Calculated properties

Cu2O(100) with a bridging OH density of 5.6 nm⁻², as a model of the native oxide on Cu, reaction O-H* + MoCp2H2 → O-MoH2(C5H5)* + CpH (with that O pulled off the surface; MoCp2H2 = bis(cyclopentadienyl)dihydridomolybdenum), 10 Pa gas pressure, 1.43 nm² cell; transition-state theory on rev-vdW-DF2//r²SCAN+rVV10 (remark: this method missed its lab check on sticking probabilities; with estimated vibrations); kB T² d ln k/dT for the reaction from the adsorbed state at 250 °C: 1.86 eV; log10 of the first-order rate constant for reaction of the adsorbed species, in s⁻¹, at 250 °C: -5.8; lg of the reactive collision probability at the surface at 250 °C: -15.7
clean Cu(111), reaction [C2H3O2]* + HfCl4 → Cl* + [C2H3O2]HfCl3* at a full inhibitor layer of acetic acid (bound by AcOH → C2H3O2* + ½ H2; 6.7 per nm²), less one molecule per cell,, 10 Pa gas pressure, 1.48 nm² cell; transition-state theory on rev-vdW-DF2//r²SCAN+rVV10 (remark: not checked against measurements; a higher saddle may lie on the way; from a constrained structure, not a true saddle; with estimated vibrations); kB T² d ln k/dT for the reaction from the adsorbed state at 250 °C: 0.55 eV; log10 of the first-order rate constant for reaction of the adsorbed species, in s⁻¹, at 250 °C: 7.9; log10(k_rev/s⁻¹) at 250 °C: 10.8; lg(rf / s⁻¹) per site, reverse reaction excluded, T = 250 °C: 4.1
bare W(110), reaction HfI4 → HfI3* + I* at a full inhibitor layer of acetylacetone (enol) (bound by Hacac → C5H7O2* + ½ H2; 2.7 per nm²), less one molecule per cell,, 1.48 nm² cell, gas at 10 Pa; transition-state theory on optB88-vdW//r²SCAN+rVV10 (remark: not checked against measurements; with estimated vibrations); kB T² d ln k/dT for the reaction from the adsorbed state at 250 °C: 0.59 eV; log10 of the first-order rate constant for reaction of the adsorbed species, in s⁻¹, at 250 °C: 7.4; log10(k_rev/s⁻¹) at 250 °C: 11.0; lg(rf / s⁻¹) per site, reverse reaction excluded, T = 250 °C: 3.9
amorphous SiO2 surface with an OH density of 4.1 nm⁻², reaction O-H* + Hf(OtBu)4 → O-Hf(OtBu)3* + tBuOH (Hf(OtBu)4 = tetrakis(tert-butoxo)hafnium) at a full inhibitor layer of (dimethylamino)trimethylsilane (bound by SiMe3(NMe2) + H* → SiC3H9* + C2H7N; 2.8 per nm²), less one molecule per cell,, 10 Pa gas pressure, 1.45 nm² cell; transition-state theory on ωB97M-V//r²SCAN+rVV10 (remark: not checked against measurements; one patch of a glass that a learned potential made; the slab has a lower form; with estimated vibrations); kB T² d ln k/dT for the reaction from the adsorbed state at 250 °C: 0.55 eV; log10 of the first-order rate constant for reaction of the adsorbed species, in s⁻¹, at 250 °C: 5.4; log10(k_rev/s⁻¹) at 250 °C: 5.3; activation energy from the local Arrhenius slope for gaseous product desorption at 250 °C: 0.71 eV; log10 of the rate coefficient for desorption of the gaseous product in s⁻¹ at 250 °C: 8.5; lg of the reactive collision probability at the surface at 250 °C: -5.5
(001)-oriented monoclinic HfO2 with an aminated surface of 3.8 NH2 bridges and 3.8 OH bridges per nm², reaction N-H* + SiMe3(NMe2) → N-SiMe3* + HNMe2 (SiMe3(NMe2) = (dimethylamino)trimethylsilane), 10 Pa gas pressure, 1.06 nm² cell; transition-state theory on r²SCAN+rVV10 (remark: this method missed its lab check on sticking probabilities; a lower path may exist; the slab has a lower form); kB T² d ln k/dT for the reaction from the adsorbed state at 250 °C: 1.55 eV; log10 of the pre-exponential factor for the reaction from the adsorbed state in s⁻¹ at 250 °C: 10.9; log10 of the first-order rate constant for reaction of the adsorbed species, in s⁻¹, at 250 °C: -4.1; log10(k_rev/s⁻¹) at 250 °C: -4.2; lg of the reactive collision probability at the surface at 250 °C: -15.6
amorphous Al2O3 surface with an OH density of 7.2 nm⁻², reaction [C2H5S]* + Mo(CO)6 → [C2H5S]Mo(CO)5* + CO at a full inhibitor layer of ethanethiol (bound by EtSH + OH* → C2H5S* + H2O; 4.5 per nm²), less one molecule per cell,, 10 Pa gas pressure, 1.11 nm² cell; transition-state theory on r²SCAN+rVV10 (remark: not checked against measurements; one patch of a glass that a learned potential made; the slab has a lower form; with estimated vibrations); kB T² d ln k/dT for the reaction from the adsorbed state at 250 °C: 1.26 eV; log10 of the pre-exponential factor for the reaction from the adsorbed state in s⁻¹ at 250 °C: 12.6; log10 of the first-order rate constant for reaction of the adsorbed species, in s⁻¹, at 250 °C: 0.4; log10(k_rev/s⁻¹) at 250 °C: 6.7; lg of the reactive collision probability at the surface at 250 °C: -10.4
bare Mo(110), reaction MoOCl4 → MoOCl4* (between the inhibitors) at a full inhibitor layer of butanal (bound by butanal → C4H7O* + ½ H2; 5.9 per nm²), less one molecule per cell,, 1.54 nm² cell, gas at 10 Pa; transition-state theory on r²SCAN+rVV10 (remark: not checked against measurements; from a constrained structure, not a true saddle; the adsorbed precursor is ionized, so this holds only at about one per cell; the top may be a constrained point on the way into the layer; with estimated vibrations); kB T² d ln k/dT for the reaction from the adsorbed state at 400 °C: 0.70 eV; log10 of the pre-exponential factor for the reaction from the adsorbed state in s⁻¹ at 400 °C: 12.6; log10 of the first-order rate constant for reaction of the adsorbed species, in s⁻¹, at 400 °C: 7.4; lg(rf / s⁻¹) per site, reverse reaction excluded, T = 400 °C: 4.1
clean Pt(111), reaction MoCl5 → MoCl4* + Cl* at a full inhibitor layer of acetic acid (bound by AcOH → C2H3O2* + ½ H2; 7.2 per nm²), 10 Pa gas pressure, 1.67 nm² cell; transition-state theory on optB88-vdW//r²SCAN+rVV10 (remark: not checked against measurements; a surface atom is drawn up, over an unknown barrier; an inhibitor lifts off the surface, over an unknown barrier; an unconfirmed saddle; each molecule is taken to wait as the bound ion; includes a rearrangement of the surface; the adsorbed precursor is ionized, so this holds only at about one per cell; the inhibitors move aside, over an unknown barrier; with estimated vibrations); kB T² d ln k/dT for the reaction from the adsorbed state at 400 °C: 2.03 eV; log10 of the first-order rate constant for reaction of the adsorbed species, in s⁻¹, at 400 °C: -3.3; lg(rf / s⁻¹) per site, reverse reaction excluded, T = 400 °C: -7.0